Simulation summary

formula, space group, case, method, remark, formation energy [eV per atom]
HfTaS2Te2, P2/m, "sheet, 1 layer", PBE+D3(BJ), -, -0.83
AuReO4, I41/a, -, MACE-MPA-0 (machine-learned potential), -, -1.15
IrRh2Al3, C2/m, -, DFT (PBEsol), -, -1.05
BN, P-6m2, "two-dimensional crystal, 1 monolayer", rev-vdW-DF2, -, -1.30
GeCrTe3, R-3, "two-dimensional crystal, 1 monolayer", PBE+D3(BJ), -, -0.07
MnSTe, Pca21, -, DFT (PBE), doubtful: it includes the strain energy of another functional's geometry, -0.15
Li2TaNbO6, I4mm, -, DFT (PBE), doubtful: it includes the strain energy of another functional's geometry, -2.57
Hf2ZrCN2, P-3m1, -, DFT (PBEsol), doubtful: it includes the strain energy of another functional's geometry, -1.83
Cd3F2Br2Cl2, Fmmm, -, PBEsol+D3(BJ), -, -1.32
half-Heusler ZrPtSn, -, -, DFT (PBE), -, -1.03
Sr3SnHfTiO9, Amm2, -, DFT (PBE), doubtful: it includes the strain energy of another functional's geometry, -2.87
WReSe4, Cm, -, PBE+rVV10L, doubtful: it includes the strain energy of another functional's geometry, -0.32
VCoSi, Pnma, -, PET-OMat-S (machine-learned potential), -, -0.59
Ta2NbC3, Immm, -, PET-OMat-S (machine-learned potential), -, -0.60
Ti3Co3Si2Ge, P-6, -, DFT (PBE), -, -0.73
Ta2Nb4C3, C2/m, -, DFT (LDA), -, -0.57